Ca₂AuSi [Fm3̄m, #225] by r2SCAN+SOC → energy of formation -0.58 eV/atom
Hf2Zr3TaCu2 [I4mm] by DFT (PBEsol) → volume 18.8 Å³/atom
ScInAl₂N₄ [R3̄m, #166] by DFT (PBEsol) (remark: doubtful: the k-mesh, or the interpolation on it, may be too coarse) → mean lattice thermal conductivity at 300 K 11.24 W/(m K), lattice thermal conductivity along the c axis at 300 K 6.989 W/(m K), mean lattice thermal conductivity at 300 K with a single isotope of each element 11.25 W/(m K)
SnGe3O6 [R3], at 1.5 GPa by optB88-vdW → lowest optical phonon at the zone centre (negative if imaginary) 126.9 cm⁻¹